Computed values

LiPdCd2 (space group Fm-3m) by r²SCAN -> nearest-neighbour Li–Cd distance 2.81 Å, nearest-neighbour Pd–Cd distance 2.81 Å
Sn2CdCl6 (space group C2/m, No. 12) by r2SCAN+rVV10 -> nearest-neighbour Cd–Cl distance 2.63 Å, nearest-neighbour Sn–Cl distance 2.65 Å